formula	system	functional	remark	energy referenced to the AcBbA BcCaB stacking sequence [meV per unit cell]	van der Waals gap (distance between facing atomic planes) [Å]
bilayer of α-In2Se3 (fourfold side down) on α-In2Se3 (fourfold side up) in AcBbA AbBcA stacking	sites labeled bottom to top, uppercase for anions and lowercase for cations	DFT (LDA)	not checked against measurements; a layer's own planes slip at some shifts, so it may keep its form only by symmetry	84.83	3.752